Computed values

Q: What does r2SCAN+rVV10 give for orthorhombic Ga36La37 in Immm?
A: The volume per atom is 28 Å3/atom.

Task: estimate the r2SCAN+U result for cubic Ta2Pt2Cu3O12 in Pn-3 (remark: the magnetic order is undecided).
Answer: magnetic moment per atom 0.2 μB per atom

Q: What does r2SCAN+rVV10 give for tetragonal Sn2ZrScBa2 in P-4m2?
A: The largest atomic magnetic moment is 0.88 μB, the magnetisation μ_0M is 0.00 T, the absolute spin polarisation at the Fermi level is 0.00 % and the energy gain of the FM state over the most stable alternative spin configuration is -12 meV per magnetic atom.

Task: estimate the r2SCANh result for triclinic Ta4AgLu11O28 in P1 (no spin).
Answer: calculated bandgap energy 1.9 eV

Task: estimate the r2SCANh result for monoclinic Sn16Zn16As8P23N in P2.
Answer: calculated bandgap energy 1.1 eV

Task: estimate the r2SCAN meta-GGA result for orthorhombic OsPdO4 in Cmmm.
Answer: formation enthalpy -0.9 eV atom⁻¹

Q: What does r2SCAN meta-GGA give for the (0001) surface of BaNb2WO6 in P-62m?
A: The VBM depth below vacuum is 1.8 eV.

Task: estimate the DD-r2SCANH with spin-orbit coupling result for hexagonal RuMg3I8 in P6_3mc.
Answer: energy by which the lowest direct gap exceeds the band gap with the DD-r2SCANH functional 0.00 eV

Q: What does r2SCAN meta-GGA give for the orthorhombic NbTa3Si2(130) surface in Fmm2?
A: The E_surf is 2.7 J/m2.

Task: estimate the r2SCAN+rVV10 result for orthorhombic aluminum chloride oxide (AlOCl) in Pmmn.
Answer: B_0 54 GPa

Q: What does r2SCAN meta-GGA give for Sc2Hf3O3 in P63/mmc?
A: The volume per atom is 14 Å3/atom.

Task: estimate the r2SCAN meta-GGA result for the tetragonal lanthanum oxide fluoride(103) surface.
Answer: E_surf 0.8 J/m2

Q: What does r2SCAN meta-GGA give for NiAu3 in P4/mmm?
A: The rigidity modulus is 33 GPa and the Young's modulus (Y) is 93 GPa.

Q: What does HSE06 hybrid DFT give for cubic AlLiC in F-43m?
A: The calculated min. direct gap is 4.41 eV.

Task: estimate the r2SCAN meta-GGA result for monoclinic AuCa2C8 in C2/m.
Answer: formation enthalpy -0.2 eV atom⁻¹

Task: estimate the r2SCAN meta-GGA result for rhombohedral Al3IrTa2 in R-3m.
Answer: spin polarization of the current (negative for minority spin) 0.00 %, lowest plasma frequency ω_p along any direction 3.64 eV, ħω_p (largest principal component) 3.80 eV, resistivity–mean free path product 15.0 10⁻¹⁶ Ω m², best-axis ρλ product 13.4 10⁻¹⁶ Ω m² and (ρλ)_max (worst axis) 16.0 10⁻¹⁶ Ω m²